First-principles data

* LaIrAs (I41md), +1% biaxial strain in the (100) plane: DFT-r2SCAN lowest zone-centre optic mode frequency (negative when imaginary) 58.89 1/cm
* AlPdRh2 (I4/mmm), on the lattice of Rh2PdSn: DFT-r2SCAN DOS within ~0.2 eV of EF 1.355 states/eV per atom, Fermi-surface average of vF 2.102 10⁵ m/s, polarization-averaged intraband plasma energy 3.654 eV, unscreened plasma energy in the basal plane 3.665 eV, ħω_p,c 3.634 eV, ρ0λ averaged over transport directions 10.33 10⁻¹⁶ Ω m²
* Na3TeF (Pm-3m), at 2 GPa: QSGW calculated lowest direct bandgap 5.495 eV
* AgZrHfMg (P4mm): DFT-HSE06 calculated bandgap energy 0.00 eV